Calculated properties

Formula & Case & Theory & Remark & Result \\
\hline
α-cristobalite SiO2(101) with 2.4 OSiMe3 and 2.4 OH per nm² & Cl atom (bonded to Mo; accepting an H bond from O; one of 2 alike) of intact adsorbed MoCl5, coverage 0.61 per nm² & r2SCAN on r2SCAN+rVV10 geometries & one of several forms of this termination & ground-state QTAIM charge of Cl -0.51 e; Bader charge on core-ionised Cl, counting the hole's positive charge 0.06 e; extra electrons in the adsorbate's Bader volumes with the core hole relative to the ground state (overestimate of charge transfer) 0.17 \\
fluorinated monoclinic HfO$_{2}$($\bar{1}$11) surface (18.3 F/nm²) & Cl atom (bonded to Zr; one of 3 alike) of intact adsorbed ZrCl4, coverage = 0.76/nm2 & r2SCAN on r2SCAN+rVV10 geometries & the surface is metastable, as it has a lower form; partly dissociated, with a bond stretched by over 18% & ground-state QTAIM charge of Cl -0.54 e; Bader charge on core-ionised Cl, counting the hole's positive charge 0.12 e; extra electrons in the adsorbate's Bader volumes with the core hole relative to the ground state (overestimate of charge transfer) 0.13; spread of initial-state Cl 2p3/2 binding-energy shifts over like sites (maximum minus minimum) 0.14 eV \\
clean (0001)-oriented α-Al$_{2}$O$_{3}$ surface & Cl atom (bonded to In, and to Al of the surface; one of 3 alike) of intact adsorbed InCl3, coverage = 0.73/nm2 & r2SCAN on r2SCAN+rVV10 geometries & - & ground-state QTAIM charge of Cl -0.69 e; Bader charge on core-ionised Cl, counting the hole's positive charge 0.04 e; extra electrons in the adsorbate's Bader volumes with the core hole relative to the ground state (overestimate of charge transfer) 0.21 \\
clean (111) surface of copper & Cl atom (bonded to In, and to Cu of the surface; one of 3 alike) of intact adsorbed InCl3, coverage = 1.14/nm2 & r2SCAN on r2SCAN+rVV10 geometries & at best metastable, as a reacted form is lower & ground-state QTAIM charge of Cl -0.58 e; Bader charge on core-ionised Cl, counting the hole's positive charge -0.01 e; extra electrons in the adsorbate's Bader volumes with the core hole relative to the ground state (overestimate of charge transfer) 0.64 \\
bare (10$\bar{1}$0) face of GaN & Cl atom (in AlCl2; bonded to Al) of reacted AlCl3 (split into AlCl2 (on Ga and N) and Cl (on Ga)), coverage = 1.01/nm2 & r2SCAN on r2SCAN+rVV10 geometries & other products may be lower & ground-state QTAIM charge of Cl -0.80 e; Bader charge on core-ionised Cl, counting the hole's positive charge 0.00 e; extra electrons in the adsorbate's Bader volumes with the core hole relative to the ground state (overestimate of charge transfer) 0.18 \\
unfunctionalized (10$\bar{1}$0) face of ZnO in the wurtzite structure & Cl atom (in ClMoO2; bonded to Mo, and to Zn of the surface) of reacted MoO2Cl2 (split into ClMoO2 (on O and Zn) and Cl (on Zn)), coverage = 0.75/nm2 & r2SCAN on r2SCAN+rVV10 geometries & other products may be lower & ground-state QTAIM charge of Cl -0.59 e; Bader charge on core-ionised Cl, counting the hole's positive charge 0.07 e; extra electrons in the adsorbate's Bader volumes with the core hole relative to the ground state (overestimate of charge transfer) 0.35 \\
bare Co(0001) & Cl atom (in Cl4Ta; bonded to Ta, and to 2 Co of the surface; one of 2 alike) of the adsorbed product of the step TaCl5 → TaCl4* + Cl*, coverage 1.19 per nm² & r2SCAN on r2SCAN+rVV10 geometries & the product may have lower forms & ground-state QTAIM charge of Cl -0.58 e; Bader charge on core-ionised Cl, counting the hole's positive charge -0.04 e; extra electrons in the adsorbate's Bader volumes with the core hole relative to the ground state (overestimate of charge transfer) 0.70; spread of initial-state Cl 2p3/2 binding-energy shifts over like sites (maximum minus minimum) 0.11 eV \\